- SiN₃Cl [P2₁/m, no. 11]: PBEsol average distance from the Si site to its 9 nearest neighbors 2.796 Å